Ga4SnSb2Se (I-42m) by r2SCAN's bands fitted to HSE06's (with spin-orbit coupling) => band gap of the bands used, in HSE06 with spin-orbit coupling 0.59 eV